DFT results

KGaPo2 in I4/mcm, (100)-oriented surface, slab thickness = 8.7 Å by HSE06 => mean nearest-neighbour distance 2.958 Å, film thickness measured between the outermost atomic centers 7.559 Å, shortest interatomic contact 2.734 Å
Ir3Si in I4/mcm by PBEsol => N(E) within ~0.2 eV of EF 0.553 states/eV per atom
Y2Rh3Ge in R-3m, Ga substitutional on Ge (Ga_Ge), 1 out of 4 by BEEF-vdW (remark: doubtful: it includes the strain energy of another functional's geometry) => energy of substitution 0.13 eV
MnAu12Ag3 in P4/mmm, neutral Mn-on-Au antisite defect (Mn_Au) (site 3 of 5), 32-atom simulation cell by LDA => N(E) within ~0.4 eV of EF 0.355 states/eV per atom, degree of spin polarisation around EF -12.57 %, cell spin magnetic moment 12.89 μ_B, maximum atom-resolved spin moment 4.088 μ_B
Co5Pd in P-3m1 by r²SCAN => magnetic moment 1.60 Bohr magnetons per atom
InAl3PAs3 in P3m1 by HSE06 => lattice parameter a 4.042 Å, cell length c 13.33 Å, density 3.975 g/cm3, mean nearest-neighbour distance 2.468 Å, shortest interatomic contact 2.439 Å
La3Al2Sn2 in Immm by r2SCAN+SOC (remark: doubtful: it includes the strain energy of another functional's geometry) => formation enthalpy -0.75 eV per atom
ordered Si0.5Ge0.5 in P-6m2 by GW (G0W0 from r2SCAN) => calculated largest gap near EF 0.844 eV, calculated HOMO-LUMO gap 0.844 eV; vs lab value: Si0.5Ge0.5 (alloy, amorphous): optical gap 1.45 eV (film, hydrogenated a-Si,Ge:H, about 50 at.% Ge, glow discharge, Tauc plot)